Q: What does DFT (r2SCAN) give for the 193Ir Mössbauer spectrum of Mo2IrB2 (P4/mbm)?
A: The QS(Ir) is 0.79 mm/s, the electric field gradient (EFG) V<sub>zz</sub> at iridium nuclei is 5.09 ×10²¹ V/m² and the iridium electric field gradient (EFG) asymmetry parameter is 0.00.

Q: What does r2SCAN+rVV10 with HSE06 band edges give for orthorhombic FeSe<sub>2</sub> (101) on α-Ge<sub>3</sub>N<sub>4</sub> (10-10)?
A: The valence-band offset (FeSe<sub>2</sub> minus Ge<sub>3</sub>N<sub>4</sub>) is 0.18 eV and the conduction-band offset (FeSe<sub>2</sub> minus Ge<sub>3</sub>N<sub>4</sub>) is -2.09 eV.

Task: estimate the r2SCAN with spin–orbit coupling result for rubidium iron oxide (Rb<sub>3</sub>FeO<sub>3</sub>) (C2/m).
Answer: μ<sub>orb</sub> of Fe (spins ∥ [2 0 −1]) 0.017 μB and orbital contribution to the Fe magnetic moment with spins oriented along [0.58 0 1] 0.017 μB

Q: What does DFT (r2SCAN) give for barium copper gold antimonide (Ba<sub>2</sub>Cu<sub>3</sub>AuSb<sub>4</sub>) (P-4m2)?
A: The absolute value of the nuclear quadrupole coupling constant of gold is 30.5 MHz and the position of the highest-frequency peak in the gold NQR spectrum is 15.3 MHz.

Q: What does r2SCAN+U+rVV10 give for Cs<sub>2</sub>AgCrCl<sub>6</sub> double perovskite (Fm-3m)?
A: The Weiss temperature θ<sub>W</sub> is -32 K.

Q: What does r2SCAN with HSE06 band edges give for O<sub>N</sub> in Ba<sub>2</sub>MgC<sub>6</sub>O<sub>6</sub>N<sub>6</sub> (R-3) (remark: further charges may be stable)?
A: The (+/-) thermodynamic transition level above the valence band edge is 4.21 eV and the (+/-) thermodynamic transition level below the conduction band edge is 1.49 eV.

Q: What does DFT (r2SCAN) give for VRh intermetallic (Cmmm) (remark: The state that began with all its spins parallel has lost its moments, and lies 3.9 meV per spin above this order in r2SCAN, which is far less than parallel spins do in the model. So its spins don't follow the model, and none of these values can be relied on)?
A: The Weiss temperature θ<sub>W</sub> is -388 K.

Q: What does r2SCAN with spin–orbit coupling give for MnBPO (Pmc2<sub>1</sub>)?
A: The magnetocrystalline anisotropy K is 0.20 MJ/m³ and the magnetic anisotropy energy (MAE) is 0.062 meV per magnetic atom.

Q: What does r2SCAN with spin–orbit coupling give for FeGa<sub>2</sub>Al<sub>6</sub> intermetallic (P-62m)?
A: The orbital moment of Fe for c-axis magnetisation is 0.015 μB and the μ<sub>orb</sub> of Fe (spins ∥ [210]) is 0.020 μB.

Task: estimate the r2SCAN with spin–orbit coupling result for LaTa2Co9 (R-3m).
Answer: magnetocrystalline anisotropy K 0.89 MJ/m³ and magnetic anisotropy energy (MAE) 0.10 meV per magnetic atom

Task: estimate the DFT (r2SCAN) result for CuAu2Zn6 (C2/m).
Answer: absolute value of the nuclear quadrupole coupling constant of gold 43.8 MHz and position of the highest-frequency peak in the gold NQR spectrum 22.2 MHz

Task: estimate the r2SCAN+rVV10 result for PdSO<sub>3</sub> (P2<sub>1</sub>/m) (at a temperature of 600 K).
Answer: κ<sub>L</sub> ∥ a (within one 100 nm grain) 1.4 W/(m K), b-axis κ<sub>ph</sub> within one 100 nm crystallite 6.4 W/(m K) and lattice thermal conductivity along the c axis within a single 100 nm grain 3.5 W/(m K)